With MACE-MPA-0 (machine-learned potential), we obtain for monoclinic iridium cobalt germanide IrCoGe2 (space group P21) a bulk modulus of 123 GPa. With PBE, we obtain for triclinic cadmium mercury telluride CdHgTe2 (space group P1) a lattice constant a of 4.663 Å, a lattice constant b of 8.044 Å, a lattice constant c of 11.35 Å, a density of 7.231 g/cm³ and a mean distance to the nearest neighbour of 2.795 Å. Calculations on tetragonal Fe2PBr (space group P4mm) (AFM, alternating (110) planes) with LDA yield a density of states within about 0.4 eV of the Fermi level of 0.898 states/eV per atom and a largest spin moment on one atom of 1.988 μB. With PBE+D3(BJ), we obtain for VSSe (space group P3m1) an energy of formation of -0.83 eV/atom. Calculations on tetragonal K2Ge2Cl3Br3 (space group P-4m2) (in the unit cell of Rb2Ge2Cl3Br3) with PBEsol yield a mean distance to the nearest neighbour of 2.849 Å and a mean distance from the K site to its 12 nearest neighbours of 3.757 Å. With r²SCAN, we obtain for ferroelectric LiNbO3 (space group R3c) (remark: doubtful) a mean electron mass of 1.13 m_e. With HSE06@PBE, we obtain for tetragonal calcium gallium tantalum nitride Ca2GaTaN4 (space group P4mm) a calculated band gap of 2.10 eV. With PBE, we obtain for monoclinic Ge3Si13 (space group Cm) ([100] axis strained uniaxially by -2%) a lattice constant a of 25.11 Å, a lattice constant b of 3.923 Å, a lattice constant c of 6.783 Å, a density of 2.908 g/cm³, a mean distance to the nearest neighbour of 2.362 Å and a shortest distance from Si to its first shell of neighbours of 2.346 Å. With PBEsol, we obtain for trigonal B4N3As (space group P3m1) an energy of formation of -0.44 eV/atom. With vdW-DF2, we obtain for orthorhombic CsTiOSe (space group Pmm2) a net moment of 0.24 μB/atom. With PET-OMat-S (machine-learned potential), we obtain for monoclinic hafnium zirconium nickel silicide HfZrNi2Si4 (space group Pm) a bulk modulus of 140 GPa. With PBE+U, we obtain for orthorhombic GdNiHg2Ga2 intermetallic (space group Cmcm) a volume of 20.3 Å³/atom. With PBEsol, we obtain for delafossite AgTaN2 (space group R-3m) (-0.5% biaxial strain in the (11-20) plane) (remark: doubtful) a mean electron mass of 0.33 m_e. Calculations on monoclinic hafnium platinum selenide HfPtSe4 (space group P2/m) ((100) plane strained biaxially by +2.4%) with SevenNet-0+D3(BJ) (machine-learned potential) yield a volume of 22.1 Å³/atom. Calculations on a two-dimensional (2D) nanosheet of ZrSeTe (in-plane strain: -2%, biaxial) with PBE yield a density of states within about 0.2 eV of the Fermi level of 0.290 states/eV per atom, an energy relative to the unstrained cell of 7.997 meV/atom and a mean in-plane stress, positive in tension of -1.175 N/m. Calculations on hexagonal cerium iridium arsenide CeIrAs (space group P63/mmc) with PET-OMat-S (machine-learned potential) yield an energy of formation of -1.01 eV/atom. Calculations on monoclinic W4S3Se5 (space group Cm) (ordered Cm structure with 40% unlike-atom pairs) with PBE0@PBE yield a calculated band gap of 2.05 eV. Calculations on NbNiSi (space group F-43m) (-1.5% biaxial strain in the (111) plane) with SevenNet-0 (machine-learned potential) yield a volume of 15.0 Å³/atom. Calculations on trigonal hafnium titanium niobium nitride HfTiNbN3 (space group P3m1) with optB88-vdW yield an energy of formation of -1.80 eV/atom. Calculations on tetragonal copper aluminum oxide CuAlO2 (space group P4/mmm) with r²SCAN+rVV10 (remark: doubtful) yield a density of states within about 0.2 eV of the Fermi level of 0.197 states/eV per atom. With PBE, we obtain for TiGe2O6 (space group C2) a calculated smallest direct gap of 3.868 eV. With r²SCAN, we obtain for Sn2Si7C (space group P1) (-1.2% biaxial strain in the (001) plane) an energy relative to the unstrained cell of 3.439 meV/atom and a mean in-plane stress, positive in tension of -2.222 GPa. With LDA, we obtain for trigonal Na2SeO3 (space group P321) ((0001) plane strained biaxially by +0.75%) a hole mass (harmonic mean over directions) of 7.778 m_e. Calculations on monoclinic Mg4ZrGeO8 (space group C2/m) with PBEsol yield a mean distance from the Ge site to its 6 nearest neighbours of 1.953 Å.